DFT results

## Si(111), with one CH3 on each top Si atom, etch step (*Si)3Si(CH3) + HF(g) + HF(g) → (*Si)3SiF + CH4(g) + HF(g) (HF replacing CH3, with a second HF as the proton's relay), 1.15 nm² cell
r²SCAN+rVV10 results
change in outward dipole moment per cell from the initial surface to the transition state: -0.51 e Å
Hirshfeld charge of the reacting Si in the TS: 0.14 e
Hirshfeld charge of the reacting C in the TS: -0.16 e
shift in the out-of-plane dipole per cell relative to the pre-step surface (positive toward vacuum, after reaction and loss of any volatile product): -0.13 e Å